Computed values

r2SCAN on HSE06 geometries run on InGaZnO4 [P2/m], F-F pair (F_i–F_i), Ga and Zn ordered in rows, charge -1, spin 1/2, about Cs symmetry, nucleus: O with 2 Zn at 1.91 to 2.04 Å and 2 Ga at 1.93 to 2.05 Å, 2.44 Å from the atom with the most spin, mean of 2 alike (remark: this charge is never the stable one; in a test radical the isotropic part was over 25% off the all-electron value) finished: isotropic ¹⁷O hyperfine coupling a = -13.1 MHz, axial ¹⁷O hyperfine coupling b (A∥ = a + 2b) = -11.9 MHz
DFT-r2SCAN run on amorphous InGaZnO_x (In/Ga/Zn molar ratio 4/1/1), In atom (bonded to 6 O; 3.78 Å from the defect) (the higher in coupling of 2 such) at an O vacancy holding two H (charge +2; as one H on metal and a hydroxyl; the missing O was bonded to 2 In, 1 Ga and 1 Zn; nearest metals In at 1.6 Å, Ga at 2.4 Å, In at 2.5 Å, Zn at 2.8 Å and In at 3.7 Å) (remark: such values missed their lab check, which had only other elements; a learned potential made the glass) finished: quadrupole coupling C_Q of ¹¹⁵In = 352 MHz, field-gradient asymmetry η = 0.74
transition-state theory with Eckart tunneling on PBE0-D3(BJ)//ωB97X-D3(BJ) run on gas-phase ligand-exchange reaction TiBr4 + Si2H6 → TiHBr3 + SiH3SiH2Br (remark: not checked against measurements) finished: log10 of the rate constant in cm³ molecule⁻¹ s⁻¹ (100 °C, high-pressure limit) = -28.1, log10 of the rate constant in cm³ molecule⁻¹ s⁻¹ (200 °C, high-pressure limit) = -25.0, log10 of the rate constant in cm³ molecule⁻¹ s⁻¹ (300 °C, high-pressure limit) = -23.0, log10 of the rate constant in cm³ molecule⁻¹ s⁻¹ (400 °C, high-pressure limit) = -21.6
RPBE on rescaled r2SCAN geometries run on Ru [P63/mmc], cleavage through a sheet of Li on Ru sites in the (0001) plane, 3.95 Li per nm² or 1 per 4 primitive cells of the plane, neutral cell, cut between atomic planes 2.13 Å apart (remark: not checked against measurements) finished: relaxed work of separation (both faces together) = 4.14 J/m²
ωB97X-D3(BJ) run on the gas-phase ligand exchange MoCl4 + Zn(C2H5)2 → Mo(C2H5)Cl3 + Zn(C2H5)Cl finished: activation entropy at 298 K and 1 bar (from separated reactants, triplet path) = -189.9 J/(mol K), zero-point contribution to the activation enthalpy (from separated reactants, triplet path) = 4.5 kJ/mol
DD-RSH-CAM run on Si2ON2 [Cmc21], H on N's site finished: highest stable charge = 2 e, lowest stable charge = -2 e
a collision-limit estimate on r2SCAN-D4//PBE0-D3(BJ) run on gas-phase reaction MoCl5(OEt) → MoCl5 + OEt (remark: not checked against measurements) finished: log10 of an upper bound on the high-pressure rate constant in s⁻¹ (200 °C) = -3.3, log10 of an upper bound on the high-pressure rate constant in s⁻¹ (300 °C) = 0.8, log10 of an upper bound on the high-pressure rate constant in s⁻¹ (400 °C) = 3.7
ωB97M-V//ωB97X-D3(BJ) run on gas-phase dissociation NBr2⁻ (in loosely held pieces) → NBr⁻ (as loosely held pieces) + Br (remark: not checked against measurements) finished: dissociation energy at 0 K = 2.55 eV